{"formula": "HfSiO4", "sg": "I41/amd", "case": "Y on Hf's site next to a vacancy of O, charge -1, atom: O with 1 Si at 1.61 Å, 1 Hf at 2.18 Å and 1 Y at 2.24 Å, 2.2 Å from the defect", "xc": "r2SCAN ΔSCF", "remark": "such values missed their lab check", "O 1s core-level binding energy shift from the defect-free crystal [eV]": -0.66, "initial-state term of ΔE_B(O 1s) (defective minus perfect crystal) [eV]": -0.71, "final-state contribution to the O 1s core-level shift relative to the perfect crystal [eV]": 0.05}
{"formula": "monoclinic hafnia", "sg": "P21/c", "case": "Sn_Hf–Ti_Hf complex, charge 0, atom: O with 1 Sn at 2.02 Å, 1 Hf at 2.04 Å and 1 Ti at 2.05 Å, 2.0 Å from the defect", "xc": "r2SCAN ΔSCF", "remark": "such values missed their lab check", "ΔE_B(O 1s) relative to the same site in the perfect lattice [eV]": 0.05, "ΔE_B(O 1s) relative to the perfect-crystal O site average [eV]": -0.19, "initial-state contribution to the O 1s core-level shift relative to the same site in the perfect crystal [eV]": 0.28, "core-hole screening component of the oxygen 1s XPS chemical shift vs. the same crystallographic site in the defect-free crystal [eV]": -0.23}
{"formula": "amorphous InGaZnO4 with an amorphous Al2O3 overlayer", "case": "O atom (bonded to 1 H at 1.02 Å and 1 N at 1.36 Å with an angle of 106°; bonded to the added H and N; 3.6 Å into the amorphous InGaZnO4 from the interface) at N on O's site with added H (charge +5; spin moment 1 μB; 3.7 Å into the amorphous InGaZnO4 from the interface) in a stack", "xc": "HSE06 ΔSCF", "remark": "atoms' shifts narrowly missed their lab check; one small model of the interface; the mean of any spin-split line; includes a wider rearrangement of the stack; an unsure alignment; atoms move off their sites", "ΔE_B(O 1s) referenced to the average line position inside the a-InGaZnO4 layer without the defect [eV]": 3.40}
{"formula": "HfO2/SiO2 on (001) Si0.75Ge0.25 coherently strained to silicon", "case": "O atom (bonded to 2 Si at 1.62 to 1.64 Å with an angle of 131°; 4.7 Å from the defect's centre; 0.9 Å into the amorphous SiO2 from the Si0.75Ge0.25/SiO2 interface at the channel's upper face) at a Si vacancy with added 4 H (charge 0; 3.0 Å into the Si0.75Ge0.25 from the Si0.75Ge0.25/SiO2 interface at the channel's upper face) in a stack", "xc": "HSE06 ΔSCF", "remark": "atoms' shifts narrowly missed their lab check; one small model of the interface; the alloy is an ordered stand-in", "O 1s core-electron binding energy (CEBE) minus its mean inside the amorphous SiO2 on the channel's top face without the defect [eV]": -0.58}